DFT results

crystal, symmetry, theory, calculated band gap [eV], experiment
Ba2RhCuN, P4/mmm, r2SCAN+rVV10, 0.0, -
La₄Cu₂Sn₅, C2/m, r²SCAN, 0.0, -
Rb₂BaIrO₅, Immm, HSE, 1.9, -
Cu₂GaAlSe₂S₂, C2, HSE, 2.2, -
MgMnSb, P4/nmm, HSE, 0.0, -
Pb₂CoTeO₆, P-1, r2SCAN+U, 2.6, -
Sr₄P₂O, Cmce, HSE, 2.0, -
Sr₂VO(PO₄)₂, Cc, r2SCAN+U, 1.4, -
KCl2, C2/m, HSE, 3.7, -
Ca₂Cu₄ZnGe₃, P-4m2, r²SCAN, 0.0, -
hexagonal Bi₂Ge₂Te₅, P-3m1, r2SCAN+rVV10, 0.0, -
RbCa2Nb3O10, P4/mmm, HSE, 3.0, -
Sr4CuRh2O9, C2, HSE, 1.0, -
NiRu2Ir6, C2/m, r²SCAN, 0.0, -
Tl₃OsBr₂Cl₆, C2/m, HSE, 0.7, -
CuGaTeS, Cc, HSE, 1.6, -
Li3Mn4O8, C2/m, r2SCAN+U, 1.4, -
Bi₃SbSe₃, P2₁/m, HSE, 0.7, -
MgTiO3, I4/mcm, HSE, 3.8, MgTiO3 (R-3): band gap 3.7 eV (298 K)
NH₄Li(H₂PO₄)₂, P2₁/c, HSE, 7.5, -
K₃CeCl₆, R-3, HSE, 4.9, -
LaYAgIn, F-43m, r²SCAN, 0.0, -
dinickel silicide, Pmmn, HSE, 0.0, "Ni2Si (Pnma): band gap 0 eV (metallic, no gap)"
Na₂TlInS₄, P2/m, HSE, 1.5, -
Rb₃HS, P-1, HSE, 3.7, -
TlFeMo₂O₈, P-3m1, r2SCAN+U, 2.8, -
CrPd2Au6, C2/m, HSE, 0.0, -
Cu₂SBr₂, C2/m, HSE, 0.0, -
C16H12CdN10O6, P-1, HSE, 3.1, -
Rb₂Pa₂NpSe₆, C2/m, r2SCAN+rVV10, 0.2, -
SrZnCl4, I41/a, GW (G0W0@r2SCAN), 7.5, -
LaY₂Cu₂Ga₂, R-3m, r²SCAN, 0.0, -